Simulation summary

## CH3CCHC(CH3)O(ads) → CH3CCHC(CH2)O(ads) + H(ads) on the Mo(110) surface
harmonic transition-state theory on optB88-vdW//rev-vdW-DF2 results
remark: the same calculation in rev-vdW-DF2 missed its lab check on barriers
log10(k_1/s⁻¹), forward step, T = 200 °C: 7.3
log10(k_1/s⁻¹), forward step, T = 300 °C: 8.2
log10(k_1/s⁻¹), forward step, T = 400 °C: 8.9
log10 of the reverse rate constant in s⁻¹ at 300 °C, per site at unit coverages: 3.5

## reaction Ru(acac)(CO)2* → Ru(acac)(CO)* + CO* on Ru(0001), acac: acetylacetonate
harmonic transition-state theory on r2SCAN+rVV10//rev-vdW-DF2 results
remark: the same calculation in rev-vdW-DF2 missed its lab check on barriers
log10(k_1/s⁻¹), forward step, T = 200 °C: 10.5
log10(k_1/s⁻¹), forward step, T = 300 °C: 11.3
log10(k_1/s⁻¹), forward step, T = 400 °C: 11.8
log10 of the reverse rate constant in s⁻¹ at 300 °C, per site at unit coverages: 10.9

## reaction HI* → H* + I* on Al-terminated θ-CuAl2(001) precovered with 13.7 O per nm², A = 1.46 nm²
harmonic transition-state theory on optB88-vdW//rev-vdW-DF2 results
remark: the same calculation in rev-vdW-DF2 missed its lab check on clean surfaces' barriers; the surface itself rearranges; the layer rearranges into a lower form than its reference; an adsorbed state may be short-lived; the layer has a lower arrangement that the search missed; the barrier may be far too high, as the path may not begin at the reactant's lowest pose; the saddle has no imaginary mode on a rigid slab; counts from the reactant's rearranged layer; the top may be too high, as its layer is in a higher form than the reactant's; may include a further rebuilding of the surface; the saddle is mainly another motion than the bond's breaking; the reactant is unbound in this method, so this means little
log10(k_1/s⁻¹), forward step, T = 200 °C: 1.0
log10(k_1/s⁻¹), forward step, T = 300 °C: 2.9
log10(k_1/s⁻¹), forward step, T = 400 °C: 4.3

## decomposition of surface-bound Al(CH3)F to surface-bound AlF and CH3 on aluminum-terminated RuAl(100)
harmonic transition-state theory on RPBE//rev-vdW-DF2 results
log10(k_1/s⁻¹), forward step, T = 200 °C: 4.9
log10(k_1/s⁻¹), forward step, T = 300 °C: 6.2
log10(k_1/s⁻¹), forward step, T = 400 °C: 7.1
log10 of the reverse rate constant in s⁻¹ at 300 °C, per site at unit coverages: 9.0